clean W(110) compared with amorphous HfO2 with an OH density of 6.7 nm⁻², initial uptake of tris(cyclopentadienyl)lanthanum with no inhibitor, 10 Pa precursor partial pressure / transition-state theory on rev-vdW-DF2//r2SCAN+rVV10 (no better than guessing on published processes) (remark: this method missed its lab check on sticking probabilities; first steps on ideal surfaces, not a film's selectivity; one patch of a glass that a learned potential made; this approach missed its lab check on selectivity; uptake on W(110) may be too high) / log10 uptake rate on W(110) minus log10 uptake rate on HfO2 at 150 °C: 0.0 / log10 uptake rate on W(110) minus log10 uptake rate on HfO2 at 250 °C: 0.0 / log10 uptake rate on W(110) minus log10 uptake rate on HfO2 at 350 °C: 0.0